Computed values

DFT (PBEsol) run on GaAl4P5 (space group I-4) finished: cell length a = 8.641 Å, c = 5.465 Å
r2SCAN meta-GGA run on InGaTe2 (space group R-3m), Pb substituting for In, 1 in 13 finished: cell length a = 4.300 Å, c = 20.93 Å, average of the 6 shortest interatomic distances from the doping site = 3.167 Å, volume change per atom = 0.677 %
DFT (PBEsol) run on Ti2CaSrO6 (space group No. 121), Sb at the Ti position (Sb_Ti), 1 in 8 finished: cell length a = 5.437 Å, c = 7.854 Å, average of the 6 shortest interatomic distances from the doping site = 1.971 Å, volume change per atom = 1.421 %
DFT (PBE) run on SnAlMg6 (space group No. 187), Cd at the Mg position (Cd_Mg) (site 2 of 2), 1 in 18 finished: cell length a = 6.248 Å, c = 5.147 Å, average of the 12 shortest interatomic distances from the doping site = 3.142 Å, volume change per atom = 0.093 %